DFT results

We ran DD-PBE0 on interstitial H in a non-crystalline In-Ga-Zn mixed oxide (In:Ga:Zn = 1:1:2 by moles of metal) (mean over sites) (remark: a learned potential made the glass; not checked against measurements) and found that its conduction band minimum minus the (+1/-1) transition level (hydride centers only at charge -1) is -0.44 eV.
When the O-site F dopant in amorphous InGaZnO (In/Ga/Zn = 1/4/1) (at an O site originally bonded to Ga at 1.91 Å, Zn at 1.92 Å, In at 2.44 Å) is calculated with DD-PBE0 (remark: a learned potential made the glass; not checked against measurements; one site in one model), the (+/-) charge transition level below the CBM is 0.04 eV.
We ran HISS on interstitial H in a non-crystalline In-Ga-Zn mixed oxide (In:Ga:Zn = 2:1:2 by moles of metal) (mean over samples) (remark: a learned potential made the glass; not checked against measurements) and found that its +1/-1 charge-state transition level measured downward from the CBM (each charge at its preferred site, non-hydride configurations excluded at -1) is -0.75 eV.
When hydrogen–vacancy complex (one H in V_O) in low-density amorphous InGaZnO4 with ρ = 5.53 g/cm³ (mean over sites) is calculated with DFT-HSE06 (remark: a learned potential made the glass; not checked against measurements; the RPA puts such levels lower in energy; some of its traps are shallow in r2SCAN, and may ionise in a larger cell), the (+/-) charge transition level below the CBM is -0.48 eV and the +1/-1 defect level depth below the conduction band edge (positive = below EC), after any hop to a lower-energy site in each charge state is -0.60 eV.
We ran HISS on F on O's site in amorphous Ga2O3 (at an O site originally bonded to Ga at 1.83 Å, Ga at 1.90 Å, Ga at 1.93 Å) (remark: a learned potential made the glass; not checked against measurements; one site in one model; includes a lasting rearrangement of the glass) and found that its (+/-) charge transition level below the CBM is 0.36 eV.
We ran DFT-HSE06 on (O2)_i in amorphous In–Ga–Zn–O (In:Ga:Zn = 3:1:2) (at a site beside a void where it rests at charge 0 as a triplet O2 molecule, with O bonded to no metal, and O bonded to no metal) (remark: a learned potential made the glass; not checked against measurements, and a related check on crystals missed; one site in one model) and found that its (0/2-) charge transition level below the CBM is 0.03 eV, its (0/-) charge transition level below the CBM is 0.28 eV and its (-/2-) charge transition level below the CBM is -0.21 eV.
We ran HSE06 (relaxed in HSE06) on interstitial H in a non-crystalline In-Ga-Zn mixed oxide (In:Ga:Zn = 1:3:6 by moles of metal) (154-atom sample no. 5) (remark: a learned potential made the glass; not checked against measurements; the RPA puts such levels lower in energy) and found that its +1/-1 charge-state transition level measured downward from the CBM (each charge at its preferred site, non-hydride configurations excluded at -1) is -0.67 eV and its EC − ε(+1/-1) with each charge state at its lowest-energy site is -0.58 eV.
We ran DD-PBE0 on substitutional N on the O site in amorphous In-Ga-O (In:Ga = 1:2) (at an O site originally bonded to Ga at 1.88 Å, Ga at 1.91 Å, Ga at 1.95 Å) (remark: a learned potential made the glass; not checked against measurements, and a related check on crystals missed; a single hole may be bound too weakly; one site in one model) and found that its (+/0) charge transition level below the CBM is 1.59 eV, its (0/-) charge transition level below the CBM is 1.50 eV, its (+/0) charge transition level above the VBM is 2.41 eV and its (0/-) charge transition level above the VBM is 2.49 eV.
When substitutional N on the O site in amorphous In-Zn-O (In:Zn = 1:3) (at an O site originally bonded to Zn at 1.92 Å, Zn at 1.96 Å, Zn at 1.99 Å, Zn at 2.02 Å) is calculated with HSE06 (relaxed in HSE06) (remark: a learned potential made the glass; not checked against measurements, and a related check on crystals missed; one site in one model), the (+/0) charge transition level below the CBM is 0.10 eV, the (0/-) charge transition level below the CBM is 0.32 eV, the (+/-) charge transition level above the VBM is 1.90 eV, the (+/0) charge transition level above the VBM is 2.01 eV and the (0/-) charge transition level above the VBM is 1.80 eV.
We ran DFT-r2SCAN on Cl on O's site in amorphous In-Ga-Zn oxide (In:Ga:Zn = 2:2:1) (at an O site originally bonded to Zn at 1.91 Å, In at 2.14 Å, In at 2.18 Å, In at 2.25 Å) (remark: a learned potential made the glass; not checked against measurements; one site in one model; in a larger cell the conduction band may take its electrons) and found that its (+/-) charge transition level below the CBM is -0.96 eV.
We ran DD-PBE0 on H at an interstitial site in amorphous In-Zn oxide (In:Zn = 1:2 at. ratio) (156-atom sample no. 6) (remark: a learned potential made the glass; not checked against measurements) and found that its +1/-1 charge-state transition level measured downward from the CBM (each charge at its preferred site, non-hydride configurations excluded at -1) is -0.64 eV and its EC − ε(+1/-1) with each charge state at its lowest-energy site is -0.59 eV.
We ran DD-PBE0 on substitutional N on the O site in amorphous Ga-Zn-O (Ga:Zn = 1:2) (at an O site originally bonded to Ga at 1.87 Å, Zn at 1.99 Å, Zn at 2.20 Å, Zn at 2.21 Å) (remark: a learned potential made the glass; not checked against measurements, and a related check on crystals missed; a single hole may be bound too weakly; one site in one model) and found that its (+/0) charge transition level below the CBM is 2.32 eV, its (0/-) charge transition level below the CBM is 1.57 eV, its (+/0) charge transition level above the VBM is 1.45 eV and its (0/-) charge transition level above the VBM is 2.20 eV.